Calculated properties

## the gas-phase reaction HfCl4 + SiF(OH)(OSiH3)2 → Hf(OSiF(OSiH3)2)Cl3 + HCl, second reactant: a molecular model of a silanol beside a fluoride; surface modeled: silica
transition-state theory with Eckart tunneling on ωB97M-V//ωB97X-D3(BJ) results
remark: not checked against measurements; another of the model's groups binds in the highest saddle, which may lie too low; overstated, as the saddle lies below the reactants
log10 P_rxn (per collision, T = 100 °C, high-pressure limit): -5.6
log10 P_rxn (per collision, T = 200 °C, high-pressure limit): -5.9
log10 P_rxn (per collision, T = 300 °C, high-pressure limit): -6.1
log10 P_rxn (per collision, T = 400 °C, high-pressure limit): -6.2

## gas-phase reaction Ru(EtCp)(dmpd) + C6H5OH → Ru(OC6H5)(dmpd) + EtCpH, second reactant: a molecular model of a phenolic hydroxyl; surface modeled: an oxidised carbon mask, or a resist; EtCpH: 1-ethylcyclopentadiene, dmpd: 2,4-dimethylpentadienyl
transition-state theory with Eckart tunneling on ωB97M-V//ωB97X-D3(BJ) results
remark: not checked against measurements
log10 P_rxn (per collision, T = 100 °C, high-pressure limit): -28.4
log10 P_rxn (per collision, T = 200 °C, high-pressure limit): -23.9
log10 P_rxn (per collision, T = 300 °C, high-pressure limit): -21.0
log10 P_rxn (per collision, T = 400 °C, high-pressure limit): -18.9

## gas-phase oxidative addition Ru(C2H5)Cp(CO) + SiH4 → RuH(C2H5)(SiH3)Cp(CO)
transition-state theory with Eckart tunneling on ωB97M-V//ωB97X-D3(BJ) results
remark: this method missed its lab check on rates; part of the path wasn't followed, so the barrier may be higher; may be far slower at low pressure
log10 P_rxn (per collision, T = 100 °C, high-pressure limit): -9.8
log10 P_rxn (per collision, T = 200 °C, high-pressure limit): -8.4
log10 P_rxn (per collision, T = 300 °C, high-pressure limit): -7.4
log10 P_rxn (per collision, T = 400 °C, high-pressure limit): -6.7

## gas-phase oxidative addition MoCp(CO)(NO) + NH3 → MoH(NH2)Cp(CO)(NO)
transition-state theory with Eckart tunneling on ωB97M-V//ωB97X-D3(BJ) (ωB97X-V for some structures) results
remark: this method missed its lab check on rates; may be far slower at low pressure; the pair may be trapped as a complex
log10 P_rxn (per collision, T = 100 °C, high-pressure limit): -6.7
log10 P_rxn (per collision, T = 200 °C, high-pressure limit): -6.3
log10 P_rxn (per collision, T = 300 °C, high-pressure limit): -6.0
log10 P_rxn (per collision, T = 400 °C, high-pressure limit): -5.7

## clean (110) facet of W, reaction Mo(CO)6 → Mo(CO)5* + CO* at a full inhibitor layer of benzenethiol (bound by PhSH → C6H5* + S* + ½ H2; 2.0 per nm²), less one molecule per cell,, surface cell area 1.48 nm², p = 10 Pa
transition-state theory on r2SCAN+rVV10 results
remark: not checked against measurements; an upper limit; with estimated vibrations
log10 of the reaction probability at 250 °C: 0.0

## gas-phase conversion of SnCl2 to Sn(HCOO)Cl via protonolysis by HCOOH with release of HCl
transition-state theory with Eckart tunneling on ωB97M-V//ωB97X-D3(BJ) results
remark: this method missed its lab check on rates
log10 P_rxn (per collision, T = 100 °C, high-pressure limit): -5.4
log10 P_rxn (per collision, T = 200 °C, high-pressure limit): -5.3
log10 P_rxn (per collision, T = 300 °C, high-pressure limit): -5.2
log10 P_rxn (per collision, T = 400 °C, high-pressure limit): -5.1

## gas-phase conversion of Al(CH3)3 to Al(HCOO)(CH3)2 via protonolysis by HCOOH with release of CH4
transition-state theory with Eckart tunneling on ωB97M-V//ωB97X-D3(BJ) results
remark: this method missed its lab check on rates; in ωB97M-V at 300 °C it's limited by collisions, so only an upper bound; overstated, as the saddle lies below the reactants
log10 P_rxn (per collision, T = 100 °C, high-pressure limit): 0.0
log10 P_rxn (per collision, T = 200 °C, high-pressure limit): 0.0
log10 P_rxn (per collision, T = 300 °C, high-pressure limit): 0.0
log10 P_rxn (per collision, T = 400 °C, high-pressure limit): -0.3

## gas-phase reaction HfCpCl3 + cyclo[OSiH2OSiH2OSiH2] → Hf(OSiH2OSiH2OSiH2Cl)CpCl2, second reactant: a molecular model of a siloxane ring of three Si; surface modeled: silica
transition-state theory with Eckart tunneling on ωB97M-V//ωB97X-D3(BJ) results
remark: not checked against measurements
log10 P_rxn (per collision, T = 100 °C, high-pressure limit): -14.2
log10 P_rxn (per collision, T = 200 °C, high-pressure limit): -12.6
log10 P_rxn (per collision, T = 300 °C, high-pressure limit): -11.6
log10 P_rxn (per collision, T = 400 °C, high-pressure limit): -10.8